Simulation summary

When VSn$_{2}$S$_{4}$Te$_{2}$ (Cm) is calculated with rev-vdW-DF2, the mass density is 5.081 g cm⁻³, the average nearest-neighbour interatomic distance is 2.529 angstrom, the a is 13.20 angstrom, the b-axis lattice constant is 3.696 angstrom, the unit cell dimension c is 9.238 angstrom and the lattice angle β of the conventional cell is 103.1 degrees. We ran r2SCAN on Bi$_{3}$CuAg$_{2}$ (P3m1) and found that its mass density is 10.26 g cm⁻³, its average nearest-neighbour interatomic distance is 2.869 angstrom, its a is 3.424 angstrom, its unit cell dimension c is 14.45 angstrom and its average first-shell bond length around the Bi site is 3.321 angstrom. We ran r2SCAN on RuCrMo$_{2}$N$_{4}$ (P$\bar{3}$m1) (ordered P$\bar{3}$m1 structure with 9% unlike-atom pairs) and found that its mass density is 8.700 g cm⁻³, its average nearest-neighbour interatomic distance is 2.077 angstrom, its a is 2.824 angstrom and its unit cell dimension c is 22.17 angstrom. When NpP (Pm-3m) is calculated with PBEsol, the mass density is 12.20 g cm⁻³, the average nearest-neighbour interatomic distance is 2.873 angstrom, the a is 3.317 angstrom and the P-site bond length averaged over the 10 nearest neighbours is 2.961 angstrom. When AgLaO$_{3}$ (Ama2) is calculated with PBEsol, the mass density is 6.682 g cm⁻³, the average nearest-neighbour interatomic distance is 2.067 angstrom, the a is 5.660 angstrom, the b-axis lattice constant is 13.02 angstrom, the unit cell dimension c is 3.977 angstrom and the Ag-site bond length averaged over the 4 nearest neighbours is 1.985 angstrom. When Hg3BeS2Se2 (Cmm2) is calculated with r2SCAN, the mass density is 7.128 g cm⁻³, the average nearest-neighbour interatomic distance is 2.335 angstrom, the a is 8.127 angstrom, the b-axis lattice constant is 8.268 angstrom, the unit cell dimension c is 5.775 angstrom and the Be-site bond length averaged over the 4 nearest neighbours is 2.207 angstrom. When Ag2CdZrSSe3 (Amm2) is calculated with r2SCAN, the mass density is 5.236 g cm⁻³, the average nearest-neighbour interatomic distance is 2.517 angstrom, the a is 8.515 angstrom, the b-axis lattice constant is 8.368 angstrom, the unit cell dimension c is 12.25 angstrom and the Zr-site bond length averaged over the 4 nearest neighbours is 2.539 angstrom. We ran r2SCAN on CoPO (P2$_{1}$3) and found that its mass density is 5.606 g cm⁻³, its average nearest-neighbour interatomic distance is 1.803 angstrom, its a is 5.007 angstrom and its O-site bond length averaged over the 4 nearest neighbours is 2.003 angstrom. We ran r2SCAN on NiCuSrP$_{2}$ (F222) (chemically ordered, F222) and found that its mass density is 5.697 g cm⁻³, its average nearest-neighbour interatomic distance is 2.481 angstrom, its a is 5.731 angstrom, its b-axis lattice constant is 9.658 angstrom and its unit cell dimension c is 17.18 angstrom. When CrW$_{2}$ZrC$_{4}$ (R3m) is calculated with r2SCAN, the mass density is 10.86 g cm⁻³, the average nearest-neighbour interatomic distance is 2.173 angstrom, the a is 3.136 angstrom, the unit cell dimension c is 30.12 angstrom and the W-site bond length averaged over the 6 nearest neighbours is 2.189 angstrom. We ran PBEsol on AlCuCo$_{2}$ (P4/mmm) and found that its mass density is 7.756 g cm⁻³, its average nearest-neighbour interatomic distance is 2.499 angstrom, its a is 3.572 angstrom, its unit cell dimension c is 3.496 angstrom and its Co-site bond length averaged over the 12 nearest neighbours is 2.508 angstrom. We ran r2SCAN on Cs5KAs2 (P-6m2) and found that its mass density is 3.781 g cm⁻³, its average nearest-neighbour interatomic distance is 3.676 angstrom, its a is 6.160 angstrom, its unit cell dimension c is 11.40 angstrom and its As-site bond length averaged over the 11 nearest neighbours is 3.861 angstrom. We ran r2SCAN on In$_{2}$Ba (Imma) and found that its mass density is 6.228 g cm⁻³, its average nearest-neighbour interatomic distance is 3.190 angstrom, its a is 5.277 angstrom, its b-axis lattice constant is 8.610 angstrom, its unit cell dimension c is 8.613 angstrom and its In-site bond length averaged over the 4 nearest neighbours is 3.060 angstrom. We ran PBEsol on CaSiP2O8 (C2/c) and found that its mass density is 3.233 g cm⁻³, its average nearest-neighbour interatomic distance is 1.627 angstrom, its a is 15.53 angstrom, its b-axis lattice constant is 4.976 angstrom, its unit cell dimension c is 7.709 angstrom and its lattice angle β of the conventional cell is 117.1 degrees. We ran PBEsol on Co2FeNi3 (P4/mmm) and found that its mass density is 9.214 g cm⁻³, its average nearest-neighbour interatomic distance is 2.433 angstrom, its a is 2.433 angstrom, its unit cell dimension c is 10.65 angstrom and its Co-site bond length averaged over the 12 nearest neighbours is 2.452 angstrom. Experiment gives unstrained AlN (P63mc) a density of 3.3 g/cm³ (ceramic, 99% purity). When rock salt AlN (-3% [110] uniaxial strain) is calculated with HSE06, the mass density is 4.244 g cm⁻³, the average nearest-neighbour interatomic distance is 1.982 angstrom, the shortest N nearest-neighbour distance is 1.982 angstrom, the longest center-to-vertex distance in the N coordination polyhedron is 2.042 angstrom and the mean ε$_{trans}$ is 0.494 %.